r²SCAN+U+rVV10 shifted to the HSE06 gap predicts that RbTl2VCl5 (Immm) has a RI at 589 nm (along a) of 1.92, a refractive index at 589 nm for light polarized along b of 1.89 and a c-axis refractive index at 589 nm of 1.97.
r²SCAN+rVV10 gives Ba2AlZrS5 (Cmc21) a g(E_F) of 0.25 per eV per atom.
r2SCAN gives Ti5Sn3 (P63/mcm) a ħω_p (intraband, unscreened) of 2.09 eV, a minimum principal-axis bare plasma energy ħω_p,min of 1.74 eV, a lowest plasmon energy ħω_pl of 16.58 eV, a localised surface plasmon Q factor (−ε_1/ε_2) for 633 nm light of 0.11, an opaque-surface solar absorptance α_sol of 47 % and a visible light transmittance of a 10 nm film of 30 %.
r²SCAN+rVV10 predicts that Ca3Y3ScSe8 (R-3m) (remark: metallic, and in good metals electrons carry most of the heat) has a K/G of 1.55, a longitudinal speed of sound of 4.94 km/s, a shear-wave speed c_s of 2.91 km/s, an average sound speed v_avg of 3.23 km/s, a characteristic Debye temperature Θ of 326 K and a lower limit of lattice thermal conductivity of 0.69 W/m·K.
r2SCAN gives BaAg4Ge2 (Cmmm) a hyperbolic window width of 0.00 eV and an average interband ε₂ between 800 and 2500 nm of 26.
r2SCAN predicts that RhCu2Zn6 (C2/m) has a ħω_p (intraband, unscreened) of 6.52 eV, a minimum principal-axis bare plasma energy ħω_p,min of 5.88 eV, a lowest plasmon energy ħω_pl of 12.85 eV, a localised surface plasmon Q factor (−ε_1/ε_2) for 633 nm light of 0.35, an opaque-surface solar absorptance α_sol of 29 % and a visible light transmittance of a 10 nm film of 22 %.
r²SCAN+rVV10 gives C20H18CdN8O10 (P-1) an average Bader charge of Cd of 1.45 e, an average Bader charge of C of 0.72 e, an average Bader charge of O of -1.20 e, an average Bader charge of N of -1.31 e and an average Bader charge of H of 0.37 e.
r2SCAN predicts that V5Ge3B (P63/mcm) has an electric field gradient (EFG) V_zz at germanium nuclei of -9.42 ×10²¹ V/m², a η_Q(Ge) of 0.69, an abs(C_Q) for Ge of 44.7 MHz, a frequency of the uppermost Ge NQR line of 7.15 MHz, an electric field gradient (EFG) V_zz at boron nuclei of 0.64 ×10²¹ V/m² and a η_Q(B) of 0.00.
r²SCAN+U+rVV10 gives K3Tl3MnBr8 (R-3m) a closest Mn–Br contact distance of 2.74 Å, a closest K–Br contact distance of 3.21 Å and a closest Tl–Br contact distance of 3.29 Å.
r²SCAN+U+rVV10 predicts that hohmannite (Fe2O(SO4)2·8H2O) has a m_e* along a of 20 mₑ.
r²SCAN with spin–orbit coupling predicts that Ba8HfTi7O24 (I4mm) has a spin splitting of the valence band of 0.00 meV and a conduction-band spin splitting Δ_c of 0.00 meV.
r2SCAN predicts that MnSc2HfS6 (R3) has a magnetic moment of 0.00 μB/atom.
r2SCAN predicts that Rh3Pd2Ga3 (Immm) has a plasma frequency of 3.76 eV, a root-mean-square Fermi velocity of 3.31 ×10⁵ m/s, a ρ_0λ product of 14.0 ×10⁻¹⁶ Ω m², a smallest intraband plasma frequency of 3.08 eV, a largest principal value of ω_p of 4.41 eV and a product of bulk resistivity and mean free path (ρ_0λ) along the optimal axis of 9.91 ×10⁻¹⁶ Ω m².
r²SCAN with spin–orbit coupling predicts that NbSeCl3 (P2/c) has a spin splitting of the valence band of 0.00 meV, a spin-splitting parameter α of the valence band of 0.00 eV Å, a conduction-band spin splitting Δ_c of 0.00 meV and a coefficient α of the linear-in-k spin splitting in the conduction band of 0.00 eV Å.
r2SCAN gives Ba2Zn2Al3 (C2/m) an electric field gradient (EFG) V_zz at barium nuclei of -8.13 ×10²¹ V/m², a η_Q(Ba) of 0.43, an abs(C_Q) for Ba of 46.4 MHz, a frequency of the uppermost Ba NQR line of 23.9 MHz, an electric field gradient (EFG) V_zz at zinc nuclei of 5.69 ×10²¹ V/m² and a η_Q(Zn) of 0.81.
r²SCAN+U gives Bi12MnO20 (C2) a B_0 of 56 GPa.
r²SCAN+rVV10 gives KF·2H2O (Pmc21) a slope of E_g versus pressure of 74.8 meV/GPa, a calculated change in band gap per unit volumetric strain of -1.97 eV, a calculated direct-gap volume deformation potential a_V of -2.11 eV and a B of 26.3 GPa.
r²SCAN+rVV10 gives Rb3NaNp2Se6 (C2/m) an average electron effective mass of 37.00 mₑ.
r2SCAN gives PtInGe (C2/m) a single-crystal elastic constant C11 of 230 GPa, a single-crystal elastic constant C12 of 99.6 GPa, a single-crystal elastic constant C13 of 72.7 GPa, a single-crystal elastic constant C22 of 144 GPa, a single-crystal elastic constant C23 of 84.2 GPa and a single-crystal elastic constant C33 of 155 GPa.
r²SCAN+rVV10 gives Rb3Np2PuS6 (C2/m) a number of electrons in occupied 4p states per Rb atom of 6.0, an occupied Rb 4p band centre relative to the VBM of -11.80 eV, a number of electrons in occupied 6d states per Np atom of 1.9, a number of electrons in occupied 5f states per Np atom of 4.2, an occupied Np 5f band centre relative to the VBM of -0.64 eV and a number of electrons in occupied 6d states per Pu atom of 2.0.
r2SCAN gives Ni2CuIn (Pmmn) a number of electrons in occupied 5p states per In atom of 2.6 and an E_F-referenced center of mass of the occupied In 5p partial DOS of -3.80 eV.
r2SCAN gives Y3PdGa3 (C2/m) an E_f of -0.83 eV atom⁻¹.
r²SCAN+U predicts that CoIn2GeO6 (R3) has a K/G of 2.38, a longitudinal speed of sound of 6.27 km/s, a shear-wave speed c_s of 3.26 km/s, an average sound speed v_avg of 3.64 km/s, a characteristic Debye temperature Θ of 486 K and a lower limit of lattice thermal conductivity of 1.4 W/m·K.
r²SCAN+rVV10 predicts that AgTeS2 (Pmn21) (remark: metallic, and in good metals electrons carry most of the heat) has a K/G of 2.26, a longitudinal speed of sound of 3.20 km/s, a shear-wave speed c_s of 1.69 km/s, an average sound speed v_avg of 1.89 km/s, a characteristic Debye temperature Θ of 195 K and a lower limit of lattice thermal conductivity of 0.44 W/m·K.